{"formula": "MgPt2Ga", "sg": "P4/mmm", "xc": "r2SCAN meta-GGA", "photon-energy span of the hyperbolic band [eV]": 0.00, "CIELAB chroma C*ab": 5, "L*": 77, "colour coordinate a*": 4, "b*": 3, "smallest principal value of ħω_p [eV]": 6.07}
{"formula": "SrLu2Pd3", "sg": "P4/mmm", "xc": "r2SCAN meta-GGA", "photon-energy span of the hyperbolic band [eV]": 0.00, "CIELAB chroma C*ab": 22, "L*": 81, "colour coordinate a*": 0.00, "b*": 22, "smallest principal value of ħω_p [eV]": 4.67}
{"formula": "In3TaF6", "sg": "P-31m", "xc": "r²SCAN+rVV10", "photon-energy span of the hyperbolic band [eV]": 4.54, "CIELAB chroma C*ab": 1, "L*": 84, "colour coordinate a*": 0.00, "b*": 1, "smallest principal value of ħω_p [eV]": 1.06}
{"formula": "KTh2Sb4Te2", "sg": "I4/mmm", "xc": "r²SCAN+rVV10", "photon-energy span of the hyperbolic band [eV]": 0.38, "CIELAB chroma C*ab": 1, "L*": 70, "colour coordinate a*": 1, "b*": 1, "smallest principal value of ħω_p [eV]": 0.10}
{"formula": "CaMgAl", "sg": "P-62m", "xc": "r2SCAN meta-GGA", "photon-energy span of the hyperbolic band [eV]": 0.00, "CIELAB chroma C*ab": 3, "L*": 84, "colour coordinate a*": 0.00, "b*": -3, "smallest principal value of ħω_p [eV]": 3.61}
{"formula": "Na5Sn", "sg": "F-43m", "xc": "r2SCAN meta-GGA", "photon-energy span of the hyperbolic band [eV]": 0.00, "CIELAB chroma C*ab": 10, "L*": 82, "colour coordinate a*": 8, "b*": -7, "smallest principal value of ħω_p [eV]": 3.89}
{"formula": "Mg5Ga3", "sg": "C2/m", "xc": "r2SCAN meta-GGA", "photon-energy span of the hyperbolic band [eV]": 0.00, "CIELAB chroma C*ab": 0.00, "L*": 91, "colour coordinate a*": 0.00, "b*": 0.00, "smallest principal value of ħω_p [eV]": 5.06}
{"formula": "SrNiZnSi", "sg": "Cmcm", "xc": "r2SCAN meta-GGA", "photon-energy span of the hyperbolic band [eV]": 0.00, "CIELAB chroma C*ab": 15, "L*": 79, "colour coordinate a*": 1, "b*": 15, "smallest principal value of ħω_p [eV]": 4.34}
{"formula": "SrTl3", "sg": "Pm-3m", "xc": "r2SCAN meta-GGA", "photon-energy span of the hyperbolic band [eV]": 0.00, "CIELAB chroma C*ab": 5, "L*": 94, "colour coordinate a*": 0.00, "b*": 5, "smallest principal value of ħω_p [eV]": 7.14}
{"formula": "ordered Cs0.5K0.5Au", "sg": "P-6m2", "xc": "r²SCAN+rVV10", "photon-energy span of the hyperbolic band [eV]": 0.49, "CIELAB chroma C*ab": 11, "L*": 62, "colour coordinate a*": 6, "b*": 10, "smallest principal value of ħω_p [eV]": 1.46}
{"formula": "PtCu3", "sg": "Pm-3m", "xc": "r²SCAN+rVV10", "photon-energy span of the hyperbolic band [eV]": 0.00, "CIELAB chroma C*ab": 5, "L*": 83, "colour coordinate a*": 1, "b*": 5, "smallest principal value of ħω_p [eV]": 6.84}
{"formula": "PtZnSn", "sg": "Pnma", "xc": "r²SCAN+rVV10", "photon-energy span of the hyperbolic band [eV]": 0.00, "CIELAB chroma C*ab": 4, "L*": 83, "colour coordinate a*": 0.00, "b*": 4, "smallest principal value of ħω_p [eV]": 5.13}
{"formula": "Y3Sn5Bi2", "sg": "Cmmm", "xc": "r²SCAN+rVV10", "photon-energy span of the hyperbolic band [eV]": 0.00, "CIELAB chroma C*ab": 1, "L*": 84, "colour coordinate a*": 1, "b*": 0.00, "smallest principal value of ħω_p [eV]": 2.76}
{"formula": "LiHg2In", "sg": "P4/mmm", "xc": "r²SCAN+rVV10", "photon-energy span of the hyperbolic band [eV]": 0.00, "CIELAB chroma C*ab": 1, "L*": 93, "colour coordinate a*": 0.00, "b*": -1, "smallest principal value of ħω_p [eV]": 8.54}
{"formula": "LuTe3", "sg": "P4/nmm", "xc": "r²SCAN+rVV10", "photon-energy span of the hyperbolic band [eV]": 2.01, "CIELAB chroma C*ab": 31, "L*": 76, "colour coordinate a*": 10, "b*": 29, "smallest principal value of ħω_p [eV]": 0.33}
{"formula": "Sc2SnC MAX phase", "xc": "r2SCAN meta-GGA", "photon-energy span of the hyperbolic band [eV]": 0.45, "CIELAB chroma C*ab": 10, "L*": 78, "colour coordinate a*": -1, "b*": 10, "smallest principal value of ħω_p [eV]": 1.63}
{"formula": "CaCu2As2", "sg": "I4/mmm", "xc": "r2SCAN meta-GGA", "photon-energy span of the hyperbolic band [eV]": 0.00, "CIELAB chroma C*ab": 1, "L*": 71, "colour coordinate a*": 0.00, "b*": -1, "smallest principal value of ħω_p [eV]": 3.92}
{"formula": "Li2MgGe3", "sg": "I41/amd", "xc": "r2SCAN meta-GGA", "photon-energy span of the hyperbolic band [eV]": 0.00, "CIELAB chroma C*ab": 2, "L*": 83, "colour coordinate a*": 0.00, "b*": -2, "smallest principal value of ħω_p [eV]": 5.29}
{"formula": "Na2Ag2Sn", "sg": "R-3m", "xc": "r2SCAN meta-GGA", "photon-energy span of the hyperbolic band [eV]": 0.00, "CIELAB chroma C*ab": 14, "L*": 77, "colour coordinate a*": 8, "b*": 12, "smallest principal value of ħω_p [eV]": 3.86}
{"formula": "YBi2Te", "sg": "P4/nmm", "xc": "r²SCAN+rVV10", "photon-energy span of the hyperbolic band [eV]": 0.00, "CIELAB chroma C*ab": 11, "L*": 81, "colour coordinate a*": 0.00, "b*": 11, "smallest principal value of ħω_p [eV]": 2.71}
{"formula": "MgPd2Tl", "sg": "Fm-3m", "xc": "r2SCAN meta-GGA", "photon-energy span of the hyperbolic band [eV]": 0.00, "CIELAB chroma C*ab": 24, "L*": 76, "colour coordinate a*": 12, "b*": 21, "smallest principal value of ħω_p [eV]": 7.44}
{"formula": "ScRe2", "sg": "P63/mmc", "xc": "r2SCAN meta-GGA", "photon-energy span of the hyperbolic band [eV]": 0.00, "L*": 83, "smallest principal value of ħω_p [eV]": 3.99}
{"formula": "CaGaSn", "sg": "P63/mmc", "xc": "r2SCAN meta-GGA", "photon-energy span of the hyperbolic band [eV]": 0.00, "CIELAB chroma C*ab": 1, "L*": 81, "colour coordinate a*": 1, "b*": 0.00, "smallest principal value of ħω_p [eV]": 1.60}
{"formula": "Zr2In2Pb5C", "sg": "P-3m1", "xc": "r2SCAN meta-GGA", "photon-energy span of the hyperbolic band [eV]": 0.00, "CIELAB chroma C*ab": 2, "L*": 90, "colour coordinate a*": 0.00, "b*": 2, "smallest principal value of ħω_p [eV]": 2.52}